MgB₄O₇ (magnesium tetraborate) in No. 63, (210) face, terminated by O (out of B₃O₆) over BO, B₂O₃ (out of B₃O₆), Mg, BO₃ (out of B₃O₆), BO, B₃O₅ (out of B₃O₆) and Mg | r²SCAN | E_surf: 0.8 J m⁻²
Ba2 Cl1 N1 in No. 166, (101̄4) face, terminated by Ba over NCl | r2SCAN+rVV10 | E_surf: 0.4 J m⁻²
IrTe2 in C2/m, (010) surface, ending in IrTe2 over IrTe2 | r²SCAN | E_surf: 1.0 J m⁻²
barium palladium antimonide (Ba₃Pd₂Sb₄) in No. 12, (100) face, terminated by a half-occupied layer of Ba over Sb | r2SCAN+rVV10 | E_surf: 0.8 J m⁻²
cesium samarium manganese selenide (CsSmMnSe₃) in No. 63, (010) face, terminated by Cs over 2 Se | r2SCAN+rVV10 | E_surf: 0.4 J m⁻²
ruthenium oxide (Ru₂O₅) in No. 15, (001) face, terminated by O over O and Ru | r²SCAN | E_surf: 1.4 J m⁻²
strontium manganese arsenide (SrMn₂As₂) in No. 139, (103) face, terminated by Mn over As | r²SCAN | E_surf: 0.6 J m⁻²
copper chromium hafnium sulfide (CuCrHfS₄) in No. 74, (011) face, terminated by a half-occupied layer of Cr over Cu | r²SCAN | E_surf: 0.7 J m⁻²
Eu-Au-In compound EuAuIn₄ in No. 63, (010) face, terminated by a half-occupied layer of In over In | r²SCAN | E_surf: 0.8 J m⁻²
vanadium iridium silicide (VIrSi) in No. 62, (100) face, terminated by V over Ir | r²SCAN | E_surf: 2.5 J m⁻²
NiSO₄ (nickel sulfate) in No. 63, (001) face, terminated by a half-occupied layer of Ni over O | r2SCAN+U | E_surf: 0.9 J m⁻²
La-Mg-Rh compound LaMgRh in No. 62, (100) face, terminated by a half-occupied layer of Mg over a half-occupied layer of Mg and La | r²SCAN | E_surf: 0.9 J m⁻²
scandium ruthenium silicide (Sc₃RuSi₃) in No. 62, (001) face, terminated by Si over Sc | r²SCAN | E_surf: 1.5 J m⁻²
Sr2ZnMoO6 in I4/m, (101) surface, ending in half a plane of Zn over O | r²SCAN | E_surf: 1.0 J m⁻²
aluminum tin oxide (Al₄SnO₇) in No. 31, (210) face, terminated by AlO₃ over Al | r²SCAN | E_surf: 1.0 J m⁻²
orthorhombic cesium lead bromide, (101) face, terminated by Br over Cs | r2SCAN+rVV10 | E_surf: 0.2 J m⁻²
Sr2Ta2O7 in Cmcm, (110) surface, ending in SrO over O | r²SCAN | E_surf: 1.3 J m⁻²
lanthanum silicide (LaSi₅) in No. 12, (010) face, terminated by LaSi₅ over LaSi₅ | r²SCAN | E_surf: 1.1 J m⁻²
Yb2O2Se in P-3m1, (0001) surface, ending in O over Yb | r²SCAN | E_surf: 1.1 J m⁻²
Ba6Pd2Ag in P-31m, (10-10) surface, ending in half a plane of Ba2Ag over Ba2Pd | r²SCAN | E_surf: 0.5 J m⁻²
samarium osmium boride (SmOs₄B₄) in No. 86, (100) face, terminated by B over B and Os | r²SCAN | E_surf: 2.5 J m⁻²
Ni2In-type MnNiGe, (101̄0) face, terminated by a half-occupied layer of Mn over NiGe | r²SCAN | E_surf: 1.8 J m⁻²
Li₂CuO₂ (lithium cuprate) in No. 12, (001) face, terminated by Li over O | r²SCAN | E_surf: 0.6 J m⁻²
Zn3BeTe4 in I-42m, (001) surface, ending in half a plane of Zn over 2 Te | r2SCAN+rVV10 | E_surf: 0.7 J m⁻²
Gd2 Ge1 O5 in No. 62, (100) face, terminated by Ge over O, a half-occupied layer of O, a half-occupied layer of O and Gd | r²SCAN | E_surf: 1.5 J m⁻²
Ag2 C2 Ca1 O6 in No. 148, (011̄5) face, terminated by O over O and O | r²SCAN | E_surf: 0.4 J m⁻²
Cr3C in Pnma, (100) surface, ending in Cr over C | r²SCAN | E_surf: 3.1 J m⁻²
EuAsO4 in I41/amd, (110) surface, ending in 2 O over EuAs | r²SCAN | E_surf: 0.9 J m⁻²
Sb₂Se₃ (antimony selenide) in No. 12, (201) face, terminated by Se over Se, Sb, Sb and Se | r2SCAN+rVV10 | E_surf: 0.3 J m⁻²
MnP-type iron arsenide in No. 62, (100) face, terminated by a half-occupied layer of Fe over As | r²SCAN | E_surf: 1.6 J m⁻²
Ba-Mg-In compound Ba₂MgIn₆ in No. 164, (101̄1) face, terminated by a half-occupied layer of Mg over 2 In | r²SCAN | E_surf: 0.6 J m⁻²
C₄H₈Cl₂NpO₃ in No. 15, (111̄) face, terminated by Cl (out of HCl) over H, H (out of HCl) and H | r2SCAN+rVV10 | E_surf: 0.2 J m⁻²